Within r²SCAN, RuCo₂AgCu₄ (R3̄m, no. 166) is found to have a magnetization M of 0.6 μ_B/atom.
Within MS0, Na2BrI (R-3m) is found to have a calculated E_g of 4.2 eV.